1. rhombohedral PtRh3Sb4YZr3 (#160): r²SCAN with independent particles and HSE06's gap polarization anisotropy of the absorption onset 0.25 eV, IPA optical dielectric constant 14.64, photovoltaic efficiency limit for an absorber thickness of 30 nm 9.5 %, optical absorption coefficient α at 589 nm 1.44 per μm
2. rhombohedral Ni5O12Ti3 (#146), gap: HSE06, wavelength: 589, thickness: 200: r²SCAN+U with independent particles and HSE06's gap polarization anisotropy of the absorption onset 0.00 eV, optical absorption coefficient α at 589 nm 22.29 per μm, photovoltaic efficiency limit for an absorber thickness of 200 nm 22.2 %, IPA optical dielectric constant 6.82
3. orthorhombic titanium(III) oxide (#61), gap: own, wavelength: 880, thickness: 30: r²SCAN+U with independent particles and r²SCAN+U's gap polarization anisotropy of the absorption onset 0.04 eV, optical absorption coefficient α at 880 nm 9.52 per μm, photovoltaic efficiency limit for an absorber thickness of 30 nm 15.3 %, IPA optical dielectric constant 6.67; vs expt.: Ti2O3 (R-3c): electronic permittivity 31.2 (in the basal plane, IR reflectance oscillator fit)
4. orthorhombic S4Sc2Sr (#62): r²SCAN+rVV10 with independent particles and HSE06's gap polarization anisotropy of the absorption onset 0.22 eV, IPA optical dielectric constant 6.28, photovoltaic efficiency limit for an absorber thickness of 500 nm 5.7 %, optical absorption coefficient α at 589 nm 0.00 per μm
5. HgIn2Se2 (P-6m2): r²SCAN with independent particles and HSE06's gap polarization anisotropy of the absorption onset 1.20 eV, IPA optical dielectric constant 7.67, photovoltaic efficiency limit for an absorber thickness of 500 nm 28.3 %, optical absorption coefficient α at 589 nm 2.78 per μm
6. monoclinic Cl8S3SeSn2Zn4 (#6): r²SCAN+rVV10 with independent particles and HSE06's gap polarization anisotropy of the absorption onset 0.90 eV, IPA optical dielectric constant 4.43, photovoltaic efficiency limit for an absorber thickness of 500 nm 7.0 %, optical absorption coefficient α at 589 nm 0.00 per μm
7. tetragonal O3RbTe (#107), gap: HSE06, wavelength: 589, thickness: 500: r²SCAN with independent particles and HSE06's gap polarization anisotropy of the absorption onset 0.00 eV, optical absorption coefficient α at 589 nm 0.00 per μm, photovoltaic efficiency limit for an absorber thickness of 500 nm 3.9 %, IPA optical dielectric constant 4.75
8. rhombohedral AlInTe2 (#160): r²SCAN+rVV10 with independent particles and HSE06's gap polarization anisotropy of the absorption onset 0.71 eV, IPA optical dielectric constant 8.22, photovoltaic efficiency limit for an absorber thickness of 500 nm 13.7 %, optical absorption coefficient α at 589 nm 0.83 per μm